Calculated properties

We ran r2SCAN+rVV10 on SiCl$_{4}$ on the clean diamond(100)-(2×1) surface with symmetric dimers (undissociated, 0.99 molecules/nm²) (remark: a lower magnetic state wasn't used; at best metastable, as a reacted form is lower in r2SCAN+rVV10) and found that its surface deformation energy is 0.00 eV, its energy cost of distorting the adsorbate from its free geometry to its adsorbed geometry is 0.00 eV, its interaction energy between the deformed adsorbate and the deformed surface is -0.44 eV, its E$_{c}$^nl contribution to E$_{ads}$ is -0.35 eV, its adsorption ΔZPE is 0.01 eV and its highest-frequency harmonic mode of the adsorbate is 615 1/cm.
When a surface Mo atom (bonded to 10 Mo, and to Cl of the adsorbate; level with the adsorbate-free surface's top heavy atom; one of 4 alike) beside reacted BCl3 (split into BCl (on Mo) and 2 × Cl (on Mo)) on clean Mo(110) surface (coverage 0.89 × 10¹⁴ cm⁻²) is calculated with PBEsol ΔSCF on r2SCAN+rVV10 geometries (remark: its lab check passed, but had no case like this; other products may be lower), the binding energy E$_{b}$ of the molybdenum 3d5/2 level with respect to the Fermi energy after calibration to one experimental line is 227.74 eV and the XPS chemical shift of Mo 3d5/2 from the substrate component is -0.16 eV.
When S substituting for Mo at the coincidence interface of tetragonal MoSi2(110) with two sheets of graphene (one solute atom per 0.71 nm², matched at 4:13 surface cells, rotated by 13.9°, graphene strained by 2.1% and 1.8%) is calculated with rev-vdW-DF2 (remark: not checked against measurements; an idealized interface, with no sites tried inside the graphene; the solute relaxes over 1 Å off that site), the energy change on moving the solute from a substitutional site in bulk MoSi$_{2}$ to the most stable segregation site is -4.35 eV.
We ran RPBE//rev-vdW-DF2 on the PF$_{3}$/MoSi$_{2}$(112) adsorption system (tetragonal phase, Si-terminated, 15.7 Si/nm² preadsorbed) (lateral cell area: 1.65 nm²) (remark: the same calculation in rev-vdW-DF2 missed its lab check on clean surfaces; the search may have missed a lower arrangement of the layer; the layer is metastable) and found that its chemisorption or physisorption energy (negative if bound) is 0.23 eV.
When the aqueous cleavage of the Si-O bond of Si(OH)3-OSiH3 (a cluster model of SiO2) by water (no further explicit waters, etchant at 1 mol/L, associative path) is calculated with DLPNO-CCSD(T)/CBS//B3LYP-D4 plus ωB97M-V/SMD solvation (remark: this method missed its lab check; the change with temperature is unreliable), the lg(k/s⁻¹) per bond from Eyring theory in pure H2O at 80 °C is -10.6 and the lg(k/s⁻¹) per bond from Eyring theory in pure H2O at 160 °C is -7.3.
We ran rev-vdW-DF2//r2SCAN+rVV10 on the ligand transfer F* + HCl → Cl* + HF, which hands Cl to a top Zr atom (originally bonded to 6 F) on β-ZrF4(100) (1.54 nm² cell) (remark: not checked against measurements) and found that its adsorption energy before reaction (negative if bound) is -0.48 eV, its reaction energy from the separated reactants to the separated products is 0.27 eV, its reaction energy from the separated reactants to the adsorbed products, before desorption is -0.09 eV and its desorption energy of the volatile product is 0.36 eV.
When the ionizing collision of an electron with a free CH$_{2}$FCH$_{2}$ molecule producing CH$_{2}$FCH + H⁺ + 2e (parent molecule: 2-fluoroethyl radical) is calculated with B2GP-PLYP-D3(BJ)//ωB97X-D3(BJ) (remark: not checked against measurements; a ground state's spin is unsure), the thermochemical onset at 0 K is 18.17 eV.
We ran DFT-HSE06 on the $\mathrm{B_{C}}$-$\mathrm{V_{C}}$ associate in 3C-SiC (F-43m) (lowest-energy configuration for each charge state) (remark: not checked against measurements) and found that its charge-state transition level (+/0) referenced to the VBM is 2.01 eV, its d(E$_{T}$ − E$_{V}$)/dp, +1/0 level is -5 meV/GPa and its d(E$_{C}$ − E$_{T}$)/dp, +1/0 level is 3 meV/GPa.
We ran r2SCAN+rVV10 on m-ZrO$_{2}$ (P21/c) (epitaxial constraint: polar phase (101), biaxial strain -3%, orientation chosen by lowest energy for this phase) (remark: the monoclinic phase is strongly distorted) and found that its cell angle beta is 96.9 degrees, its unit-cell volume per cation site is 34.90 Å^3 and its (σ$_{xx}$ + σ$_{yy}$)/2 with z along the plane normal, tensile positive is -3.5 GPa.
When an H atom (neighbours Ga at 1.83 Å (which has 4 O), In at 1.87 Å (4 O), Zn at 2.03 Å (4 O); nearest O at 2.40 and 2.62 Å) at an O vacancy holding one H (charge +1; as H on metal; the missing O was bonded to 1 In, 1 Ga and 2 Zn; nearest metals Ga at 1.8 Å, Zn at 2.0 Å, In at 2.1 Å, Zn at 2.7 Å and Zn at 3.0 Å) in amorphous oxide with a metal composition of In:Ga:Zn = 5:1:6 is calculated with LAK on r2SCAN geometries (remark: such values missed their lab check, which had only other elements; a learned potential made the glass), the ²H NMR quadrupolar coupling parameter C_Q is 0.052 MHz and the η$_{Q}$ is 0.53.
When a Si dangling bond (backed by one Ge, one O and one Si) with added F near the interface of HfO2/SiO2 on Si0.5Ge0.5(001) strained to Si (0.6 Å into the Si0.5Ge0.5 from interface 1, the upper (001) face of Si0.5Ge0.5 against SiO2) is calculated with DFT-HSE06 (remark: one site in one model), the net spin magnetic moment in charge state 0 is 0.00 μ_B, the closest-neighbor bond length of the F atom, to Si, charge state 0 is 1.601 Å and the partial charge of the fluorine atom from intrinsic atomic orbitals, charge state 0 is -0.54 e.
We ran rev-vdW-DF2//r2SCAN+rVV10 on the reaction Ru(chd)(CO)3 → C9H7O3Ru* + H* (by C-H scission; Ru(chd)(CO)3 = tricarbonyl(1,3-cyclohexadiene)ruthenium) at a full inhibitor layer of acetic acid (bound by AcOH → C2H3O2* + ½ H2; 7.6 per nm²), less one molecule per cell, on clean Ru(0001) surface (slab cell with a surface area of 1.57 nm²) (remark: not checked against measurements) and found that its apparent activation energy relative to the separated reactants is 1.53 eV, its E$_{a}$ from the adsorbed state is 1.89 eV and its shift of the transition-state energy by the inhibitor, inhibited less uninhibited surface, each at its best site is 3.93 eV.
When layered hexagonal (held flat) AlN with Sc on 33.3% of the cation sites (clamped to the wurtzite phase's (0001) plane at -2% biaxial strain, one quasi-random Al32Sc16N48 cell) is calculated with r2SCAN+rVV10 (remark: not checked against measurements), the lattice parameter a is 3.196 Å and the lattice parameter c is 4.584 Å.
When the breaking of the Ga-N bond in a cluster model of GaN, GaCl$_{2}$(H$_{2}$O)-NH$_{2}$, on reaction with HBr in the aqueous phase (3 more waters included explicitly, 1 mol dm⁻³ etchant with its components already associated, metal first takes up the new ligand) is calculated with PBE0-D3(BJ)/SMD//B3LYP-D4 (remark: this method missed its lab check; the metal has fewer neighbors than in many solids, so may react far more easily than its film; the metal may hold too few waters; ωB97M-V's barriers on metals are below measured ones), the ΔG‡ at 25 °C (maximum rise in G from the reactants or any prior minimum) is 52.7 kJ mol⁻¹ and the log10 of the per-bond transition state theory rate in s⁻¹ at 25 °C with 1 M preformed etchant complex is 3.6.
We ran DFT-r2SCAN on 1:3:6 amorphous In-Ga-Zn oxide (In:Ga:Zn atomic ratio) (remark: a learned potential made the glass) and found that its share of linked metal-oxygen polyhedra that share a corner is 87 %, its share of linked metal-oxygen polyhedra that share an edge is 13 % and its share of linked metal-oxygen polyhedra that share a face is 0 %.
We ran DFT-r2SCAN on a freestanding 0.72-nm-thick (100)-oriented thin film of Cu (Fm-3m) (slab of 4 atomic layers, ordered Cl adlayer (7.8 atoms/nm²) on the top surface, 300 K, transport along [001]) (remark: not checked against measurements) and found that its ballistic conductance per width G/W at -0.2 eV relative to the Fermi level is 6.80 G₀/nm, its ballistic conductance per width G/W at -0.1 eV relative to the Fermi level is 7.09 G₀/nm, its ballistic conductance per width G/W at +0.1 eV relative to the Fermi level is 5.86 G₀/nm and its ballistic conductance per width G/W at +0.2 eV relative to the Fermi level is 5.36 G₀/nm.
We ran HSE06//r2SCAN+rVV10 on a single H adatom on a MoS$_{2}$ monolayer (remark: the same calculation in r2SCAN+rVV10 missed its lab check on barriers) and found that its E$_{a}$ for hopping along the fast-diffusion direction is 0.533 eV.
When an O atom (bonded to 2 In and 1 Ga at 1.81 to 2.17 Å) in amorphous oxide with a metal composition of In:Ga:Zn = 1:3:2 (sample 4, generated by quenching, no defect introduced) is calculated with DFT-r2SCAN (remark: such values missed their lab check; a learned potential made the glass), the nuclear quadrupole coupling constant C_Q of ¹⁷O is 4.66 MHz and the η$_{Q}$ is 0.46.
We ran DFT-r2SCAN on substitutional P on W sites at the WSi$_{2}$(110)/TiN(111) interface (tetragonal WSi$_{2}$, Ti-terminated TiN) (A = 0.71 nm² per solute, coincidence lattice of 4:9 surface meshes, azimuthal rotation 0.2°, TiN strained by 1.2% and 0.4%) (remark: this method missed its lab check; an idealized interface, with no sites tried inside the TiN; the conductor would break within itself first) and found that its change in ideal work of separation per segregant atom, Rice-Wang thermodynamic model, segregant on the WSi$_{2}$ fracture surface (negative if embrittling) is -0.84 eV and its shift in the work of separation per unit interface area due to segregation, for cleavage leaving the solute on WSi$_{2}$ is -0.19 J/m^2.
We ran DFT (LDA) on tetragonal (P42/nmc) ZrO2 with Ti on 6.25% of the cation sites (clamped to the polar phase's (111) plane at +1% biaxial strain, in its own lowest orientation, one quasi-random Zr30Ti2O64 cell) (remark: the same calculation in r2SCAN+rVV10 missed its lab check) and found that its tr(ε^S)/3 (static, relative) is 44.0, its static ε$_{zz}$ at fixed strain, z along the film normal and the fourfold axis at about 55° to z is 36.7, its ε$_{min}$^S (static, smallest principal value) is 20.2, its median principal value of the static relative permittivity tensor, constant strain is 47.6 and its largest principal static ε$_{r}$ at constant strain is 64.3.
We ran HISS on near-interface oxygen vacancy in a-Al$_{2}$O$_{3}$/a-InGa$_{3}$Zn$_{2}$O$_{8}$ (0.3 Å into the amorphous InGa3Zn2O8 from interface 1, total charge +2, reaction: H in the O vacancy + H on a nearby anion → the vacancy + H2) (remark: one path at one site in one model; not checked against measurements) and found that its forward barrier height is 2.16 eV, its energy of the transition state relative to the final state is 0.74 eV and its reaction energy, ΔE is 1.41 eV.
When Rh(acac)(CO)* on the Rh(211) surface (acac: acetylacetonate) is calculated with rev-vdW-DF2, the Rh–C bond length in the adsorbate is 1.97 Å.
We ran PBE0-D3(BJ)//ωB97X-D3(BJ) on the gas-phase dissociative ionization e⁻ + Rh(SiH3)(CO)4 → Rh(CO)4⁺ + SiH3 + 2 e⁻ (remark: not checked against measurements) and found that its thermochemical onset at 0 K is 9.29 eV.
When the reaction O-H* + Hf(MeCp)2Me2 → O-Hf(MeCp)2Me* + CH4 (Hf(MeCp)2Me2 = dimethylbis(methylcyclopentadienyl)hafnium) at a full inhibitor layer of butanethiol (bound by BuSH + OH* → C4H9S* + H2O; 3.3 per nm²) on amorphous HfO2 with 6.7 OH per nm² (1.19 nm² cell, gas at 10 Pa) is calculated with transition-state theory on r2SCAN+rVV10 (remark: not checked against measurements; a surface atom is drawn up, over an unknown barrier; an unconfirmed saddle; one patch of a glass that a learned potential made; with estimated vibrations), the log10 of net reaction events per site per second at 150 °C, disregarding competing reactions is -20.7, the log10 of net reaction events per site per second at 250 °C, disregarding competing reactions is -17.3 and the log10 of net reaction events per site per second at 350 °C, disregarding competing reactions is -15.1.
We ran DFT-PBEsol on an isolated Mo adatom at a close-packed step edge of Ir(100) (remark: the same calculation in r2SCAN+rVV10 missed its lab check on metal adatoms) and found that its adsorption energy at the step foot, relative to the free atom (negative = bound) is -7.485 eV.
When the reaction Mo(C6H6)2 → Mo(C6H6)* + C6H6 at a full inhibitor layer of acetic acid (bound by AcOH + OH* → C2H3O2* + H2O; 5.4 per nm²), less one molecule per cell, on amorphous Al2O3 with 7.2 OH per nm² (1.11 nm² cell) is calculated with rev-vdW-DF2//r2SCAN+rVV10 (remark: not checked against measurements; a structure isn't fully relaxed; one patch of a glass that a learned potential made; the reference layer relaxed to a lower form; the separated products may be too high; the slab has a lower form), the reaction energy from the separated reactants to the separated products is 2.18 eV.
We ran harmonic transition-state theory on optB88-vdW//rev-vdW-DF2 on the reaction SiCl* + H* → HCl* + Si* on Si-terminated IrSi(011) (axes b < a < c) (remark: the same calculation in rev-vdW-DF2 missed its lab check on barriers) and found that its log10 k$_{fwd}$ (s⁻¹ per site, unit coverages) at 200 °C is -1.9, its log10 k$_{fwd}$ (s⁻¹ per site, unit coverages) at 300 °C is 0.8, its log10 k$_{fwd}$ (s⁻¹ per site, unit coverages) at 400 °C is 2.6 and its log10 k$_{b}$ (s⁻¹ per site, unit coverages) at 300 °C is 9.5.
When V_O in TiN(001)/m-HfO$_{2}$(010)/TiN(001) with 7.5×10¹⁴ cm⁻² extra O (3-fold Hf-coordinated site in m-HfO$_{2}$, 4.4 Å from the electrode's outermost plane at interface 2, 9.4×10¹³ cm⁻²) is calculated with DFT-HSE06 (remark: one site in one model; only its sign was checked against measurements), the change in n-type Schottky barrier height, ΔSBH_n (positive with rising EWF) is -0.56 eV.
We ran PBE0-D3(BJ)//ωB97X-D3(BJ) on the gas-phase dissociative ionization e⁻ + RuI(CO)2 → Ru(CO)2 + I⁺ + 2 e⁻ (remark: not checked against measurements; includes a large, rough spin-orbit shift) and found that its thermochemical onset at 0 K is 13.29 eV.
We ran r2SCAN-D4//ωB97X-D3(BJ) on the dissociation of CH$_{2}$FCF$_{2}$ into CH$_{2}$FCF and F in the gas phase (parent molecule: 1,1,2-trifluoroethyl radical) (remark: not checked against measurements) and found that its bond strength (BDE, 0 K) is 4.91 eV.
We ran r2SCAN-D4//PBE0-D3(BJ) on the gas-phase reaction GaH2(SMe) → GaH + MeSH (remark: not checked against measurements) and found that its ΔH^‡(298 K), single step is 202.6 kJ mol⁻¹.
When the dissociation of ZrF$_{2}$Cl$_{2}$ into ZrFCl$_{2}$ and F in the gas phase is calculated with ωB97M-V//ωB97X-D3(BJ) (remark: not checked against measurements), the bond strength (BDE, 0 K) is 6.54 eV.